Computed values

* O2 adsorbed on bare zinc-blende ZnS(110), coverage 0.82 per nm², intact: r2SCAN+rVV10 shortest O_ads–Zn_surf bond distance 2.56 Å, maximum change in O–O bond length upon adsorption 0.001 Å